crystal; space group; case; theory; remark; result
theta-Al2O3; -; magnesium substituting for aluminum (Mg_Al), charge +1, spin 1, on the Al site with 6 O at a mean 1.93 Å, about Cs symmetry, nucleus: Al with 4 O at 1.73 to 1.83 Å, 1.83 Å from the atom with the most spin, mean of 2 alike; hybrid DFT (HSE06); -; "quadrupole coupling eQVzz/h of ²⁷Al 10.3 MHz; field-gradient asymmetry η 0.38; net spin on the atom (in its Voronoi cell) -0.003 electrons; net s spin on the atom (in its PAW sphere) -0.003 electrons; net p spin on the atom (in its PAW sphere) -0.005 electrons; net d spin on the atom (in its PAW sphere) 0.001 electrons"
wurtzite AlN; No. 186; antimony substituting for nitrogen (Sb_N), charge +3, spin 3/2, about C3v symmetry, nucleus: Al with 4 N at 1.85 to 1.91 Å, 4.93 Å from the atom with the most spin, mean of 6 alike; DD-PBE0 on HSE06 geometries; the ground state is unsure; "quadrupole coupling eQVzz/h of ²⁷Al -5.28 MHz; net spin on the atom (in its Voronoi cell) 0.007 electrons"